Computed values

Formula; Symmetry; Case; Method; Remark; Result
the aqueous oxidation of the Si-H bond of Si(SiH3)(PH2)(OH)-H (a cluster model of silicon with phosphorus) by peracetic acid; -; 3 further explicit waters, etchant at 1 mol/L, multistep oxidation; r2SCAN-D4/SMD//B3LYP-D4; this method missed its lab check; "activation free energy at 25 °C (largest rise from the reactants or any earlier minimum) 62.1 kJ mol⁻¹; log10 of the reaction rate per bond in 1/s from the Eyring equation at 25 °C with 1 M etchant 1.9"
Si0.5Ge0.5(100), with OH on each dimer's Si and H on its Ge, on alternate sides of the row; -; etch step (*Ge)(*GeH)(*Si)Si(OH) + HBr(g) → (*Ge)(*GeH)SiBr(OH) + *SiH (HBr breaking the Si-Si back bond), at the Si that starts bonded to O at 1.66, Si at 2.36, Ge at 2.40 and Ge at 2.47 Å, whose 2.36 Å bond breaks, 1.22 nm² cell; HSE06-D3(BJ)//r2SCAN+rVV10 with a ωB97M-V cluster correction; "not checked against measurements; one random arrangement of the alloy; other bonds change too"; ΔE (separated reactants → product) -0.71 eV
reaction AlH3(N(CH3)3)* → AlH3* + N(CH3)3* on Al-terminated θ-CuAl2(001) precovered with 2.2 acac per nm²; -; 1.83 nm² cell, acac: acetylacetonate; optB88-vdW//rev-vdW-DF2; "the same calculation in rev-vdW-DF2 missed its lab check on clean surfaces' barriers; the layer has a lower arrangement that the search missed; the surface itself rearranges; the layer rearranges into a higher form than its reference, and a lower one may exist; only an estimate, as no saddle converged; the clean surface's cell may differ in width"; ΔETS relative to the clean surface (gas-phase reference for both) 0.44 eV
amorphous mixed oxide of indium, gallium and zinc in the atomic proportions 3:1:1; -; "O atom (bonded to 3 In and 1 Zn; 3.03 Å from the defect) at an O vacancy holding one H (charge -1; as H on metal; the missing O was bonded to 3 In; nearest metals In at 1.8 Å, In at 2.0 Å, In at 2.5 Å, Zn at 2.6 Å and In at 3.6 Å)"; LAK on r2SCAN geometries; "such values missed their lab check; a learned potential made the glass; metals trap two of the electrons, and in HSE06 such forms are almost never as stable as charge +1"; nuclear quadrupole coupling constant C_Q of ¹⁷O 1.98 MHz
hexagonal TaSi2; P6222; interstitial Ta; PBEsol + dilute-defect thermodynamics; "not checked against measurements; may not be converged with the cell's size"; effective energy of formation of the defect at low temperature, stoichiometric crystal 6.90 eV
an isolated pair of neutral H and Pd atoms; -; lowest electronic state found, spin-unrestricted; scalar-relativistic r2SCAN; -; "Nα − Nβ at R = 0.25 Å 1; Nα − Nβ at R = 0.3 Å 1; Nα − Nβ at R = 0.35 Å 1; Nα − Nβ at R = 0.4 Å 1; Nα − Nβ at R = 0.45 Å 1; Nα − Nβ at R = 0.5 Å 1"
interstitial O in amorphous InGaZnO4 (cooled at 270 K/ps); -; at a site where it rests at charge 0 as a peroxide ion, with O bonded to Zn at 2.00 Å, In at 2.07 Å, Ga at 2.30 Å, and O bonded to Ga at 1.95 Å, In at 2.31 Å, In at 2.56 Å; HISS; "a learned potential made the glass; not checked against measurements, and a related check on crystals missed; a single hole may be bound too weakly; one site in one model"; "(-/0) CTL below the CBM 1.03 eV; acceptor ionization energy (-/0) 2.47 eV"
monoclinic HfO2; P21/c; Sn on the Hf site next to a N interstitial defect, charge +2, C1 symmetry, local vibrational mode: the 2nd highest of 2, an asymmetric O-N-O stretch; r2SCAN; its lab check passed, but had no case like this; "harm. freq. 926 cm^-1; harmonic LVM frequency (defect nitrogen as ¹⁵N instead of ¹⁴N) 906 cm^-1"
bare Al(111) slab; -; "surface Al atom (bonded to 6 Al, and to C of the adsorbate; 0.7 Å above the adsorbate-free surface's top heavy atom) beside reacted GaMe3 (split into C2H6Ga (on Al) and CH3 (on Al)), adsorbed at a surface density of 0.91 × 10¹⁴ per cm²"; r2SCAN on r2SCAN+rVV10 geometries; other products may be lower; "ground-state partial charge on Al from Bader analysis 1.01 e; Bader charge of Al with the core hole (hole charge included) -0.24 e"
clean C54-TiSi2(001); -; "reaction Hf(NMe2)4 → Hf(NMe2)3* + NMe2* (Hf(NMe2)4 = tetrakis(dimethylamido)hafnium) at a full inhibitor layer of trimethoxy(propyl)silane (bound by Si(nPr)(OMe)3 → SiC5H13O2* + CH3O*; 1.3 per nm²), in-plane cell area 1.57 nm², pressure of the gas 10 Pa"; transition-state theory on r2SCAN+rVV10; "not checked against measurements; from a constrained structure, not a true saddle; the slab has a lower form; with estimated vibrations"; "log10 of the frequency factor for reaction of the adsorbed molecule in s⁻¹ at 250 °C 8.1; log10 of the rate constant from the adsorbed state in s⁻¹ at 250 °C -10.8"
slab model of the orthorhombic Pca21 ZrO2 (100) surface (free-standing, 6 cation layers); -; polar axis c, 1×2 cell, bare, doped with 1 Sr for Zr and 1 O vacancy per 51 Å² cell, dopants in the middle layers; r2SCAN+rVV10; "not checked against measurements; the doped film is only metastable; the k-mesh can miss a band edge"; "IE (higher-E_vac face) 7.58 eV; ionisation energy on the lower-vacuum-level side 7.08 eV; electron affinity (EA) at the higher-vacuum-level face 4.03 eV; EEA on the low-vacuum-level side of the slab 3.52 eV; calculated Eg (counting any surface states) 3.56 eV"
4H-SiC; -; P interstitial defect, 4H, q = +1; PBEsol (partly with r2SCAN force constants) + T-matrix; "not checked against measurements; the defect's scattering is probably a little low; a weak resonance can come from the cell's size; from a small supercell, whose images affect the defect strongly"; resonant frequency of phonon–defect scattering 4.6 THz
Hf-O bond-breaking reaction in wet etching of Hf silicate by aqueous HCl (cluster model HfF3-OSi(OH)3); -; 1 M preassembled etchant plus 3 more explicit water molecules, initial binding of the incoming ligand at the metal, not the lowest channel identified; PBE0-D3(BJ)/SMD//B3LYP-D4; "this method missed its lab check; the metal has fewer neighbors than in many solids, so may react far more easily than its film; the metal may hold too few waters; ωB97M-V's barriers on metals are below measured ones; forms with a further bridge, which can be much lower, were left out"; activation free energy at 25 °C (largest rise from the reactants or any earlier minimum) 35.4 kJ mol⁻¹
aqueous oxidation of the Si-H bond of Si(NH2)3-H (a cluster model of hydrogen-rich nitride or polysilazane) by HO2⁻; -; microsolvated by 3 additional H2O, c(etchant) = 1 mol/L, oxidation in multiple steps; ωB97M-V/SMD//B3LYP-D4; "this method missed its lab check; the change with temperature is unreliable; probably too high, as this functional overestimates saddles with a long O-O bond"; "activation free energy at 80 °C (largest rise from the reactants or any earlier minimum) 80.1 kJ mol⁻¹; log10 of the reaction rate per bond in 1/s from the Eyring equation at 80 °C with 1 M etchant 1.0"
amorphous oxide of In and Zn in the atomic ratio 1:3; -; Zn atom (bonded to 5 O at 1.94 to 2.22 Å), quenched sample no. 2, free of defects; LAK on r2SCAN geometries; "such values missed their lab check; a learned potential made the glass"; electric quadrupole interaction constant C_Q(⁶⁷Zn) -10.9 MHz
h-BN; P63/mmc; Mg on B's site, in the growth that favours it most, with chemical potentials relative to the elements of -0.91 eV for Mg and -1.77 eV for B; r2SCAN+rVV10 with HSE06 band edges; "not converged with the cell's size; not checked against measurements"; "formation energy (charge +1, Fermi level at VBM) 3.51 eV; formation energy (charge 0, Fermi level at VBM) 4.75 eV; formation energy (charge -1, Fermi level at VBM) 6.99 eV; formation energy (charge -2, Fermi level at VBM) 12.99 eV; formation energy for EF in the middle of the band gap 4.23 eV"
net process consuming one MoF6(g) and 3/4 Si2H6(g) and releasing 3/2 SiF4(g) and 9/4 H2(g) per atom of solid Mo deposited; -; -; RPBE//rev-vdW-DF2; this method missed its lab check, putting depositions too far uphill; "electronic energy change of the reaction, ΔE -5.90 eV; Gibbs free energy change at 200 °C for gaseous reactants and products each at 1 bar -6.94 eV; Gibbs free energy change at 300 °C for gaseous reactants and products each at 1 bar -7.14 eV; Gibbs free energy change at 400 °C for gaseous reactants and products each at 1 bar -7.34 eV"
a 4-atom Ta cluster on bare AlN(10-10); -; lowest form found, unreacted with the surface; r2SCAN+rVV10; "this method missed its lab check; rests on an intact structure that is metastable against reacting with the surface; the program warned about an electronic state; the flat form isn't level"; binding energy relative to separate adsorbed clusters of 2 and 2 atoms (positive if bound) 3.66 eV
α-cristobalite SiO2(101) with 4.9 Q³ silanols/nm²; -; "C atom (in C3H10NOSi; bonded to 3 H and N; one of 2 alike) of the adsorbed product of the step O-SiMe2(NMe2)* + H2O → O-SiMe(NMe2)(OH)* + CH4 (earlier: SiMe2(NMe2)2 binds at O-H and loses NMe2 as HNMe2), adsorbed at a surface density of 0.61 × 10¹⁴ per cm²"; r2SCAN ΔSCF on r2SCAN+rVV10 geometries; "not checked against measurements; the product may have lower forms"; "change in C 1s binding energy from that of C bonded to one N and 3 H in bis(dimethylamino)dimethylsilane vapour 0.05 eV; initial-state shift ΔE_init(C 1s) relative to C bonded to 3 H and N in a free SiMe2(NMe2)2 molecule 0.62 eV; final-state screening contribution to the C 1s core-level shift vs C bound to 3 H and one N in gaseous bis(dimethylamino)dimethylsilane -0.57 eV"
gaseous IrI(CO)3; -; name: tricarbonyliodoiridium; ωB97M-V//ωB97X-D3(BJ); -; "proportion of I 5p character in the vertically ionised molecular orbital 76 %; proportion of Ir 5d character in the vertically ionised molecular orbital 14 %; proportion of C 2p character in the vertically ionised molecular orbital 5 %; proportion of O 2p character in the vertically ionised molecular orbital 4 %; RMS radius of the orbital vacated by vertical ionization 2.1 Å"
SiH4 adsorbed on Rh(111) precovered with 4.0 Cl per nm²; -; 1.01 nm² cell; rev-vdW-DF2; "this method missed its lab check on clean surfaces; an adsorbed state may be short-lived; it may split as it lands"; chemisorption or physisorption energy (negative if bound) -0.48 eV
Ag(110) substrate with a pseudomorphic Rh coating; -; -; r2SCAN+rVV10; this method missed its lab check on wetting; "differential formation energy per atom of monolayer 1, unstrained bulk metal reference (wetting if negative) 1.51 eV; layer 2 addition energy per atom, relative to the equilibrium bulk metal 0.07 eV; layer 3 addition energy per atom, relative to the equilibrium bulk metal 0.33 eV; excess surface energy of the monolayer-covered substrate over the bare substrate, bulk-metal reference 2.05 J m⁻²; binding energy per atom of the first monolayer relative to free atoms (positive = bound) 4.28 eV; burial energy per atom of the first monolayer, below the substrate's top layer -0.55 eV"
Si(100) (2×1) reconstructed surface with every dimer atom capped by one H; -; (cyclopentadienyl)trimethoxohafnium adsorbed, 1.18 nm² supercell; transition-state theory on HSE06-D3(BJ)//r2SCAN+rVV10; not checked against measurements; 150 °C rate constant for desorption as the intact molecule, as log10(k/s⁻¹) 12.3
gas-phase silylation TS for AlCl3 + SiH2Cl2 → Al(SiHCl2)Cl2 + HCl; -; on the singlet potential energy surface; ωB97X-D3(BJ); -; "magnitude of the imaginary wavenumber 839 cm^-1; Al–H bond length (additional bond between the reactants) 1.86 Å; Al-H MBO (additional reactant–reactant bond) 0.15; sum of Hirshfeld charges on the atoms of the first reactant -0.01 e"
hafnon (HfSiO4); -; N on the O site next to a H interstitial defect, charge +2, C1 symmetry, atom: the defect's H, with 1 N as neighbours; r2SCAN; -; "length of the H...O contact with the closest acceptor toward which N-H is directed 1.97 Å; D···A distance (N–H···O, nearest acceptor faced by the bond) 2.77 Å; angle at H between the donor N and the nearest acceptor (O) that the N-H group faces 133 deg"
CdSe; P63mc; I3 (T2) stacking fault on (0001); HSE06 on r2SCAN geometries; not checked against measurements; fault energy per unit area 0.8 mJ/m²
Ga–N bond cleavage in [Ga(OH)3–NH2]⁻ (a cluster model of GaN in alkaline solution) by aqueous HF2⁻; -; explicit solvation by 3 further H2O, 1 mol dm⁻³ etchant, mechanism in which the metal first coordinates the new ligand; r2SCAN-D4/SMD//B3LYP-D4; "this method missed its lab check; the change with temperature is unreliable; continuum solvation is poor at so high a charge; the metal has fewer neighbors than in many solids, so may react far more easily than its film; the metal may hold too few waters; ωB97M-V's barriers on metals are below measured ones"; log10 of the reaction rate per bond in 1/s from the Eyring equation at 80 °C with 1 M etchant 10.0
amorphous Al2O3 with 7.2 F/nm²; -; reaction Al* + 3 F* + 3 C2H6(g) → Al vacancy + Al(C2H5)3(g) + 3 HF(g) at a top Al atom (originally bonded to 2 O and 2 F), 1.11 nm² surface cell; ωB97M-V//r2SCAN+rVV10; "r2SCAN+rVV10 missed its lab check on which materials etch; one patch of a glass that a learned potential made; the surface is metastable, as it has a lower form"; overall energy of reaction per atom etched 9.23 eV
amorphous mixed oxide of indium, gallium and zinc in the atomic proportions 1:1:2; -; "O atom (neighbours Zn at 1.96 Å (which has 4 O), Zn at 1.98 Å (4 O), Zn at 2.01 Å (4 O), In at 2.20 Å (6 O); 2.57 Å from the defect) at an O vacancy (charge 0; the missing O was bonded to 1 Ga and 3 Zn; nearest metals Ga at 1.4 Å, Zn at 1.7 Å, Zn at 2.0 Å, Zn at 2.2 Å and In at 2.9 Å)"; r2SCAN; "not checked against measurements; a learned potential made the glass; with the core hole its sign may differ"; "initial-state chemical shift of the O 1s binding energy from its mean in the defect-free film 0.08 eV; initial-state O 1s core-level binding energy shift relative to the same atom in the defect-free structure 0.45 eV"
interstitial hydrogen in amorphous indium zinc oxide (In:Zn = 1:1); -; 162-atom supercell, sample 5; r2SCAN + transition-state theory; "a learned potential made the glass; the activation energy is too high, to judge by measurements"; "Ea of defect diffusion in charge state +1, 100–400 °C 1.30 eV; base-10 logarithm of the diffusivity prefactor D0 in cm²/s in the +1 charge state, 100–400 °C -1.0"
gas-phase reaction HfPh(OMe)3 → Hf(OMe)3 + Ph; -; -; a collision-limit estimate on ωB97M-V//PBE0-D3(BJ); not checked against measurements; "common logarithm of an upper bound on the high-pressure-limit rate constant in s⁻¹ at 200 °C -20.3; common logarithm of an upper bound on the high-pressure-limit rate constant in s⁻¹ at 300 °C -13.2; common logarithm of an upper bound on the high-pressure-limit rate constant in s⁻¹ at 400 °C -8.2"
substrate-free Hf0.5Zr0.5O2 film 4 cation layers thick, cut parallel to the (100) plane of the tetragonal P42/nmc crystal; -; indexing cell: 3.6 × 3.6 × 5.2 Å, cation order: alternating Hf/Zr planes, adsorbates: none; r2SCAN+rVV10; "not checked against measurements; the film left that phase as it relaxed, and what it became depends on the search"; "average bond length in cation layer 1 from the surface (averaged over both surfaces) 2.106 Å; average bond length in cation layer 2 from the surface (averaged over both surfaces) 2.126 Å"